Simulation summary

PBE gives the barium tin titanium oxide Ba2SnTiO6 (space group P4/mmm) (remark: doubtful) a hole eff. mass (directional harmonic avg.) of 1.305 m0.